We ran VASP (r2SCAN) with the Fermi model on 32 nm P-doped Si (3.1×10¹⁹ cm⁻³) on B-doped Si (2×10¹⁷ cm⁻³), annealed at 1250 °C for 0.028 s and found that its sheet resistance is 742 Ω/sq and its active dopant at the surface is 3.07 10¹⁹ cm⁻³.